TiCrCN (R3m)
functional: SevenNet-l3i5 (machine-learned potential)
remark: not the ground state; without LO-TO splitting
ω_max(Γ): 647 cm⁻¹

AgZnBiS4 (I-4), at 0.5 GPa
functional: hybrid DFT (HSE06)
calculated lowest direct band-gap energy E_dir: 0.848 eV

MgZnO2 (P4/mmm), -1.6% uniaxial strain along [110]
functional: DFT (PBE)
calculated E_g: 1.5 eV
measured: Mg0.5Zn0.5O (alloy): band gap = 4.5 eV (film, metastable solid solution)

RhIn3 intermetallic (P42/mnm)
functional: DFT (PBE)
remark: doubtful: it includes the strain energy of another functional's geometry
ΔH_f: -0.3 eV/atom

Ta2NbVO10 (Pm)
functional: SevenNet-l3i5 (machine-learned potential)
lowest optical phonon frequency at Γ (imaginary shown as negative): -155.7 cm⁻¹

InSbSTe2 (R3m)
functional: r²SCAN+rVV10
average volume per atom: 29 Å³/atom

SnSi2O6 (C222), pressure: 5 GPa
functional: SevenNet-l3i5 (machine-learned potential)
average volume per atom: 16 Å³/atom

yttrium tantalate (P-4m2)
functional: DFT (r2SCAN)
remark: doubtful
harmonic average of the effective mass of holes over crystal directions: 1.393 m0

VSSe (P63mc)
functional: PBE+D3(BJ)
crystal density: 5.109 g/cc
mean nearest-neighbour distance: 2.376 angstrom
lattice constant a: 3.208 angstrom
c: 11.81 angstrom
mean bond length between the V site and its 6 nearest neighbours: 2.401 angstrom

sodium tantalate (R-3)
functional: GLLB-SC
conduction-band effective mass: 2.87 m0

Co5Ag6Cu intermetallic (P3m1), (10-10) in-plane biaxial strain of -3.6%
functional: DFT (PBE)
near-Fermi-level density of states (DOS, window half-width ≈ 0.4 eV): 0.782 states/eV per atom
spin polarization near the Fermi level: -61.90 %
maximum local spin moment: 1.779 Bohr magnetons
average of the two in-plane principal stresses (tension taken as positive): -8.391 GPa

2H-indium arsenide, (11-20) in-plane biaxial strain of +1%
functional: DFT (PBEsol)
strain-induced change in total energy: 1.711 meV atom⁻¹
average of the two in-plane principal stresses (tension taken as positive): 1.008 GPa

In4Ga4N3As5 (P3m1)
functional: MACE-MPA-0 (machine-learned potential)
average volume per atom: 22 Å³/atom

ordered Mg0.25Zn0.75O (P3m1), (0001) in-plane biaxial strain of -1.6%
functional: DFT (r2SCAN)
conduction-band effective mass: 0.25 m0

InBN2 (R3)
functional: r²SCAN+rVV10
remark: doubtful
near-Fermi-level density of states (DOS, window half-width ≈ 0.4 eV): 0.049 states/eV per atom

Mg2ZnO3 (magnesium zinc oxide) (C2/m), (010) in-plane biaxial strain of -1%
functional: HSE06@PBE
calculated lowest direct band-gap energy E_dir: 5.092 eV